Computed values

Within G0W0 with spin-orbit coupling, tetragonal ordered Hg0.5Cd0.5Se (space group P-4m2, #115) is found to have a calculated E_gap of 0.5 eV.